hexagonal HfVB4 [P6/mmm, hexagonal], single arsenic impurity atom by DFT (r2SCAN) → solution energy of As 3.91 eV, V(cell with one As solute) − V(pristine cell) 2.6 Å³
triclinic Ni7PtSi8 [P-1, triclinic], single arsenic impurity atom by DFT (r2SCAN) → solution energy of As 0.37 eV, arsenic solution energy E_sol at saturation 0.71 eV, V(cell with one As solute) − V(pristine cell) 3.5 Å³
cubic Co3NiSi8 [Pm-3m, cubic], single arsenic impurity atom by DFT (r2SCAN) → solution energy of As 0.57 eV, arsenic solution energy E_sol at saturation 0.73 eV, V(cell with one As solute) − V(pristine cell) 3.1 Å³